DFT results

Calculations on a tin-for-antimony substitution in Sc2SbSe [Pnma, No. 62] (substituted fraction x = 1/8) with LDA (remark: doubtful: it includes the strain energy of another functional's geometry) yield a substitutional energy of 0.8 eV.

With r2SCAN+rVV10, we obtain for In3AlN2As2(010) [Cm, No. 8] (d_slab = 9.1 Å) an ionisation energy of 4.8 eV.

With rVV10, we obtain for a chlorine-for-iodine substitution (site 3 of 6) in ReI3 (rhenium triiodide) [P21/m, No. 11] (substituted fraction x = 1/18) a substitutional energy of -0.6 eV.

With AM05, we obtain for a sulfur-for-selenium substitution (3-fold site) in Mo4GaSe8 [I-4m2, No. 119] (substituted fraction x = 1/16) (remark: doubtful: it includes the strain energy of another functional's geometry) a substitutional energy of -0.7 eV.

With PBEsol, we obtain for Zn3CdHg2O6 [Cm, No. 8] (remark: doubtful: the gap is so narrow that the bands may be inverted) an electron effective mass of 0.21 m₀.

Calculations on the (001) surface of Ti3MoC3 [Cmcm] (4.3 Å film) with r2SCAN+SOC yield a calculated VBM–CBM gap of 0.0 eV.

With HISS, we obtain for the (11-20) surface plane of Ca2NCl (calcium nitride chloride) [P63/mmc, No. 194] (d_slab = 9.0 Å) an electron affinity χ of 1.5 eV.

With r2SCAN, we obtain for a neutral titanium vacancy (site 1 of 2) in ordered Hf0.2Ti0.8C [C2/m, No. 12] (periodic cell with 30 atoms) a mean outward displacement of first-shell atoms from the defect site of 0.086 Å and a maximum displacement of a host atom from its unrelaxed position of 0.132 Å.

Calculations on a phosphorus-for-tellurium substitution (next to 1 Bi and 5 Sb) in a sheet of BiSb3Se4Te2 (substituted fraction x = 1/4) with HSE06 (remark: doubtful) yield a total magnetic moment per cell of 0.496 μ_B and a largest on-site spin moment of 0.079 μ_B.

With BEEF-vdW, we obtain for Ti3TaNb(110) [C2/m, No. 12] (d_slab = 6.4 Å) an average DOS within approximately ±0.2 eV of the Fermi level of 1.636 states/eV per atom.

Calculations on LaSc2NO2 [P-3m1, No. 164] with HSE06 (remark: doubtful: it includes the strain energy of another functional's geometry) yield an E_f of -2.7 eV/atom.

Calculations on Pd2PtGe2 [Cmc21] with PET-MAD-S 1.6 (machine-learned potential) yield a lowest zone-center optical phonon frequency (negative if imaginary) of 40.82 1/cm.

With PBEsol, we obtain for the (100) surface plane of TlIO4 (thallium periodate) [I41/a, No. 88] (d_slab = 8.8 Å) an ionisation energy of 6.9 eV.

Calculations on Li2PbGeSe4 [I-42m, No. 121] with SevenNet-l3i5 (machine-learned potential) yield an elastic stiffness constant C44 of 12.69 GPa, a Poisson's ratio (Voigt–Reuss–Hill average) of 0.348, a longitudinal sound velocity vl (polycrystalline) of 2.761 km s⁻¹, a polycrystalline transverse sound velocity of 1.332 km s⁻¹ and an elastic-constant Debye temperature TD of 152.8 K.

Calculations on a neutral sulfur vacancy in Hg4S2SeTe [I-42m, No. 121] (periodic cell with 32 atoms) with HSE06 yield a calculated largest spacing between adjacent energy levels near the Fermi level of 0.861 eV and a calculated energy gap between occupied and unoccupied states of 0.861 eV.

With LDA, we obtain for a sodium-for-lead substitution (site 1 of 2) in Pb3O4 (lead(II,IV) oxide) [Pbam, No. 55] (substituted fraction x = 1/12) a calculated largest spacing between adjacent energy levels near the Fermi level of 0.651 eV and a calculated energy gap between occupied and unoccupied states of 0.000 eV. As measured, undoped Pb3O4 (red lead, P42/mbc) has a band gap of 2.14 eV.